Computed values

formula  symmetry  system  functional  remark  result
tetragonal Al3Zr (zirconium trialuminide)  I4/mmm, #139  free-standing wire, 1.36 nm across and running along [110],, D0₂₃ structure, repeat unit Al36Zr12 (48 atoms)  DFT (r2SCAN)  -  share of the bulk's bonds lost in the ideal cut (bonds of up to 3.4 Å) 19 %; share of undercoordinated atoms in the ideal cut 58 %
reactant complex of the gas-phase abstraction Cu(hfac)(cod) + OH → Cu(cyclo[CH2CH2CHCHCH2CHCHCH])(hfac) + H2O  -  doublet; cod: 1,5-cyclooctadiene, hfac: hexafluoroacetylacetonate  ωB97M-V//ωB97X-D3(BJ)  not checked against measurements  enthalpy at 298 K relative to the separated reactants -140.0 kJ/mol
GaAs (gallium arsenide)  -  defect pair of a substitutional oxygen impurity at the arsenic site and a substitutional selenium impurity at the arsenic site (OAs–SeAs), charge +1, spin 1/2, about Cs symmetry, nucleus: Se with 4 Ga at 2.54 to 2.58 Å, part of the defect, 2.58 Å from the atom with the most spin  DD-PBE0 on HSE06 geometries  this charge is never the stable one; the isotropic part lacks core polarization  isotropic ⁷⁷Se hyperfine coupling a 87.7 MHz; axial ⁷⁷Se hyperfine coupling b (A∥ = a + 2b) 21.4 MHz
splitting of Zn(OH)(H2O)2-OGa(OH)2(H2O) at the Zn-O linkage by aqueous HF etchant (cluster model for IGZO, ITO and other In, Ga, Zn or Sn oxides)  -  3 additional explicit H₂O, etchant at 1 mol L⁻¹, path starting with binding of the new group at the metal center  PBE0-D3(BJ)/SMD//B3LYP-D4  this method missed its lab check; the metal has fewer neighbors than in many solids, so may react far more easily than its film; the metal may hold too few waters; ωB97M-V's barriers on metals are below measured ones; forms with a further bridge, which can be much lower, were left out  Gibbs energy barrier at 25 °C (largest rise from the reactants or any minimum reached first) 32.3 kJ/mol; log10 of the Eyring rate per bond in s⁻¹ (25 °C, 1 mol/L of etchant) 7.1
gas-phase oxidative addition Ru(PhEt) + SiHCl3 → RuH(SiCl3)(PhEt)  -  PhEt: ethylbenzene  ωB97X-D3(BJ)  -  Si-H distance (reacting bond in the second reactant) 1.47 Å; Si-H Mayer bond order (reacting bond in the second reactant) 0.94; Hirshfeld charge on the Si in the second reactant 0.35 e
α-Al2O3(0001) (hydroxylated, bridging OH: 15.3 nm⁻²)  -  band of the symmetric Al-O stretch of OH bonded to two Al and Ru (mixed with the Al-O stretch of O bonded to two Al and Ru; one mode per cell) at the reacting site after the step O-H* + RuCp2 → O-Ru(C5H5)* + CpH, cell area 1.4 nm²  rev-vdW-DF2  not checked against measurements; the product may have lower forms; less sure, as it couples to atoms that were held  infrared intensity (per cell, field normal to the surface) 42 km/mol
shorted BaTiO3-based FeCAP (P4mm phase, (001) orientation) with Pt(001) electrodes  -  17-cation-plane film, BaO-ended, fcc Pt epitaxially strained to the film, abrupt interfaces, one polar domain, outermost cation layer at the top interface 100 % Sr, positive bound charge at the top interface, planes numbered from the negatively charged bottom interface  r2SCAN+rVV10  not checked against measurements  density of states at the Fermi level in cation plane 13 1.3e-06 per eV per cation; density of states at the Fermi level in cation plane 14 0.00072 per eV per cation; density of states at the Fermi level in cation plane 15 6.6e-05 per eV per cation; density of states at the Fermi level in cation plane 16 0.015 per eV per cation; density of states at the Fermi level in cation plane 17 0.027 per eV per cation
hafnon (hafnium silicate)  -  defect pair of a substitutional phosphorus impurity at the silicon site and a vacant oxygen site (PSi–VO), charge 0, spin 1/2, about Cs symmetry, nucleus: Si with 4 O at 1.63 Å, 7.21 Å from the atom with the most spin  hybrid DFT (HSE06)  this charge is never the stable one; the isotropic part lacks core polarization  principal ²⁹Si hyperfine value (smallest in size) -10.0 MHz; principal ²⁹Si hyperfine value (middle in size) -10.0 MHz; principal ²⁹Si hyperfine value (largest in size) -11.8 MHz
ordered Hf0.5Zr0.5O2  Pc, #7  defect pair of a substitutional tungsten impurity at the hafnium site and interstitial hydrogen (W_Hf–H_i), polar orthorhombic phase, Hf and Zr in alternate (001) planes, charge 0, spin 1/2, about C1 symmetry, nucleus: W with 1 H at 1.65 Å and 7 O at 2.05 to 2.22 Å, part of the defect and with the most spin  hybrid DFT (HSE06)  transition-metal guests' couplings missed their lab check; much of the isotropic part may be the PAW potential's error; the PAW potential made test molecules' isotropic parts too large; the orbital term is left out, and may be large; the isotropic part lacks core polarization; in a test radical the isotropic part was over 25% off the all-electron value  principal ¹⁸³W hyperfine value (smallest in size) -172 MHz; principal ¹⁸³W hyperfine value (middle in size) -190 MHz; principal ¹⁸³W hyperfine value (largest in size) -284 MHz
gas-phase oxidative addition RhCp + Cl2 → RhCpCl2  -  -  ωB97X-D3(BJ)  -  Cl-Cl distance (broken bond, in the product) 3.26 Å; Cl-Cl Mayer bond order (broken bond, in the product) 0.02; Rh-Cl distance (new bond in the product) 2.26 Å; Rh-Cl Mayer bond order (new bond in the product) 0.88; Hirshfeld charge on the Rh in the product 0.40 e
*MoF5 → *MoF4 + *F on Mo(110) predosed with silicon to 10.7 atoms nm⁻²  -  surface cell area 1.12 nm²  rev-vdW-DF2  this method missed its lab check on clean surfaces' barriers; a ligand has nearly left the adsorbed molecule  activation barrier from the adsorbed reactant 0.03 eV
Si–Si bond-breaking reaction of NH4⁺/F⁻ with SiH(SiH3)(OH)-SiH3, a cluster model for silicon, in water  -  3 extra explicit H2O, [preassociated etchant] = 1 M, associative mechanism  r2SCAN-D4/SMD//B3LYP-D4  this method missed its lab check  Gibbs energy barrier at 25 °C (largest rise from the reactants or any minimum reached first) 63.9 kJ/mol; log10 of the Eyring rate per bond in s⁻¹ (25 °C, 1 mol/L of preassociated etchant) 1.6
interstitial fluorine near the interface between amorphous Al2O3 and the underlying amorphous InGaZnO4  -  on the amorphous InGaZnO4 side of interface 2 at 6.3 Å, 2 In neighbours in the +1 state and 2 In + 1 Zn in the -1 state  DFT (r2SCAN)  one site in one model; one charge is only metastable; includes a wider rearrangement of the stack; the defect moves or rebonds away from this site; not converged with the cell's size; its depth differs with its charge; the same calculation in HSE06 missed its lab check  transition level above valence band of amorphous InGaZnO4 (0/-1) -0.03 eV
Si(100)-2×1 fully terminated by H–Si–Si–H dimers  -  reaction Si-H* + SiH2(NHtBu)2 → Si-NHtBu* + SiH3(NHtBu) (ligand's swap with surface hydrogen), 1.18 nm² supercell  rev-vdW-DF2//r2SCAN+rVV10  not checked against measurements  adsorption energy before reaction (negative if bound) -0.60 eV; reaction energy (from the separated reactants to the separated products) 0.01 eV; reaction energy (from the separated reactants to the adsorbed products, before desorption) -0.43 eV; desorption energy of the gaseous product 0.43 eV
zinc-blende SiGe  F-43m  C on Si's site next to interstitial H, an ordered alloy, net spin 0 μB at charge +1 and 1 μB at charge 0  HSE06 + one-dimensional multiphonon theory  the same atoms are lower as another defect; such values missed their lab check badly, and real capture can be far faster  direct multiphonon capture cross-section at 300 K (hole capture at charge 0) 5.2e-15 cm²; direct multiphonon capture cross-section at 150 K (hole capture at charge 0) 8.6e-15 cm²; direct multiphonon capture cross-section at 450 K (hole capture at charge 0) 3.7e-15 cm²; direct multiphonon capture coefficient at 300 K (hole capture at charge 0) 9e-08 cm³/s; activation energy of the capture cross-section near 300 K (hole capture at charge 0) -0.02 eV
wurtzite GaN with Sr on 25% of the cation sites and Si on 25% of the cation sites  -  stress-free, one quasi-random Ga24Sr12Si12N48 cell  hybrid DFT (HSE06)  not checked against measurements  longitudinal sound speed along c at open circuit 6.54 km/s
reaction Ru(PhEt)(chd)* → Ru(chd)* + PhEt* on Ru(0001) precovered with 3.8 NH per nm²  -  1.59 nm² cell, PhEt: ethylbenzene, chd: 1,3-cyclohexadiene  harmonic transition-state theory on RPBE//rev-vdW-DF2  any barrier to entering the layer is left out; may be too fast, as any rise to the separated fragments isn't counted  log10 of the reaction probability per collision from the gas (300 °C, if the layer doesn't block it) -25.8
amorphous InGaZnO4 surface model (OH coverage = 6.9 nm⁻²)  -  band of the O-H stretch of OH bonded to Ga and In (one mode per cell) at the reacting site after the step O-H* + O-HfCl3* → (O)2HfCl2* + HCl (earlier: HfCl4 binds at O-H and loses Cl as HCl), cell area 1.2 nm²  r2SCAN+rVV10  not checked against measurements; one small patch, and a learned potential made the glass; the product may have lower forms  infrared intensity (per cell, field normal to the surface) 28 km/mol
F diffusion along the coincidence interface of Ir(111) with Ta-terminated WC-type TaN(0001)  -  domain-matched at 16:13 surface unit cells, 13.9° twist, TaN carrying strains of 2.7% and 2.7%  DFT (r2SCAN)  this method missed its lab check; an idealized interface  activation energy including any defect formation (along [-101]) 3.75 eV; activation energy including any defect formation (along [1-21]) 3.75 eV
amorphous ternary oxide containing indium and gallium in a mole ratio of 2 to 1  -  O atom (bonded to 2 In and 1 Ga; 2.74 Å from the defect) at an O vacancy holding two H (charge 0; as two H on metals; the missing O was bonded to 2 In and 2 Ga; nearest metals In at 1.9 Å, Ga at 2.1 Å, In at 2.1 Å, Ga at 2.9 Å and Ga at 3.4 Å)  DFT (r2SCAN)  such values missed their lab check; a learned potential made the glass; includes a lasting rearrangement of the glass  quadrupole coupling C_Q of ¹⁷O 2.96 MHz; field-gradient asymmetry η 0.81
Al(dmap)I2* → AlI2* + dmap* on NiAl(100) terminated by Al  -  dmap: 1-dimethylamino-2-propoxide  harmonic transition-state theory on RPBE//rev-vdW-DF2  an adsorbate has partly split; close to its periodic image, so may depend on the cell's size  log10 of the backward rate constant in s⁻¹ (300 °C, per site at unit coverages) 7.7
GaN (gallium nitride)  -  defect pair of a substitutional arsenic impurity at the nitrogen site and a native nitrogen interstitial (As_N–N_i), total magnetic moment 0 μB for q = +3 and 1 μB for q = +2  DFT (r2SCAN)  it has rearranged away from the named sites; one charge is never the lowest (negative U); such values missed their lab check  relaxation energy (charge +3, from the geometry of charge +2) 1.32 eV
pristine Ir(111) slab  -  band of the C-H stretch of CH3 bonded to N (the lower in wavenumber of 2 such; 3 modes per cell) at the reacting site after the step Hf(NMe2)4 → Hf(NMe2)3* + NMe2*, cell area 1.0 nm²  DFT-PBEsol  the product may have lower forms  mean length of the stretching bonds 1.119 Å
a-InGaZnO (In:Ga:Zn = 1:2:1)  -  O atom (bonded to 1 In and 2 Ga; 3.09 Å from the defect) at an O vacancy (charge 0; the missing O was bonded to 2 In and 1 Ga; nearest metals Zn at 1.5 Å, Ga at 1.8 Å, In at 2.2 Å, In at 2.4 Å and In at 3.7 Å)  DFT (r2SCAN)  such values missed their lab check; a learned potential made the glass  quadrupole coupling C_Q of ¹⁷O 5.80 MHz; field-gradient asymmetry η 0.65
amorphous Si4O5N2  -  reaction Si-O + H2 → Si-H + H-O of one molecule with one Si-O bond, at one 1.65 Å bond picked as typical, with the attacked Si bonded to 2 O and 2 N, and the leaving O to 2 Si at an angle of 139° to the bond, in the product  r2SCAN+rVV10  a learned potential made the glass  Bader charge of the attacked Si 3.05 e; Bader charge of the leaving O -1.46 e; Bader charge of the molecule's attacking H -0.68 e; Bader charge of the transferred H 0.65 e
aqueous cleavage of the Ge-Si bond of GeH2-Si on an edge of a ten-atom cage cut from silicon and capped with H, as on a (100) face, with Si elsewhere (a cluster model of SiGe) by HF2⁻  -  3 more waters included explicitly, 1 mol dm⁻³ etchant, proceeds directly with no adduct  ωB97M-V/C-PCM//B3LYP-D4  this method missed its lab check; the change with temperature is unreliable; ωB97M-V's barriers for Ge and SiGe are far above those from measured etch rates  log10 of the Eyring rate per bond in s⁻¹ (80 °C, 1 mol/L of etchant) -12.5
a-InGaZnO (In:Ga:Zn = 1:1:4)  -  In atom (neighbours O at 2.06, 2.11, 2.13, 2.25, 2.29 and 2.62 Å; nearest metal Ga at 2.92 Å; 5.06 Å from the defect) at an O vacancy holding one H (charge 0; as H on metal; the missing O was bonded to 2 Ga and 2 Zn; nearest metals Ga at 1.8 Å, Zn at 1.8 Å, Zn at 2.5 Å, Ga at 2.6 Å and Zn at 3.3 Å)  HSE06 on r2SCAN geometries  not checked against measurements; a learned potential made the glass; it may ionize in a larger cell; this method's Ga and In couplings were 30 to 70% too small in two measured radicals; the isotropic part lacks core polarization; this form is never the stable one in HSE06  isotropic ¹¹⁵In hyperfine coupling 72.2 MHz; principal ¹¹⁵In hyperfine value (smallest in size) 70.7 MHz; principal ¹¹⁵In hyperfine value (middle in size) 70.7 MHz; principal ¹¹⁵In hyperfine value (largest in size) 75.1 MHz
aqueous cleavage of the Ti-N bond of Ti(NH2)3-NHTi(NH2)3 (a cluster model of a nitrogen-rich nitride of Ti) by H2O2 (keeping its O-O bond)  -  3 additional explicit H₂O, etchant at 1 mol L⁻¹, path starting with binding of the new group at the metal center  ωB97M-V/SMD//B3LYP-D4  this method missed its lab check; the metal has fewer neighbors than in many solids, so may react far more easily than its film; the metal may hold too few waters; ωB97M-V's barriers on metals are below measured ones; forms with a further bridge, which can be much lower, were left out  gas-phase electronic part of the Gibbs energy barrier at 25 °C 55.0 kJ/mol; continuum solvation part of the Gibbs energy barrier at 25 °C -19.3 kJ/mol; zero-point part of the Gibbs energy barrier at 25 °C -3.1 kJ/mol; thermal enthalpy part of the Gibbs energy barrier at 25 °C -0.8 kJ/mol; entropic (-TΔS) part of the Gibbs energy barrier at 25 °C -0.7 kJ/mol
individual Zr atom on the (100) surface of Ag  -  -  transition-state theory on PBEsol with r2SCAN+rVV10's prefactor  the same calculation in r2SCAN+rVV10 missed its lab check on barriers  rate per path of hopping in the easiest direction (25 °C) 2.5 s⁻¹; rate per path of hopping in the easiest direction (100 °C) 680 s⁻¹; rate per path of hopping in the easiest direction (250 °C) 400000 s⁻¹; rate per path of hopping in the easiest direction (400 °C) 1.4e+07 s⁻¹
gas-phase reaction Ga(SiCl3)Cl2 → GaCl2 + SiCl3  -  -  a collision-limit estimate on ωB97M(2)//PBE0-D3(BJ)  not checked against measurements  log10 of an upper bound on the high-pressure rate constant in s⁻¹ (400 °C) -2.8
fluorite ceria  -  bismuth replacing cerium  G0W0 from r2SCAN + r2SCAN relaxation energies  spin-orbit coupling matters here, and is left out; r2SCAN misplaces the host's 4f levels; the host's gap may be too narrow; not converged with the cell's size; not checked against measurements  transition level above valence band (+1/-1) 1.18 eV
gas-phase dissociative attachment (e + SiF3(OAc) → OAc + SiF3⁻)  -  -  CCSD(T)//ωB97X-D3(BJ)  not checked against measurements  thermochemical threshold energy at 0 K 3.11 eV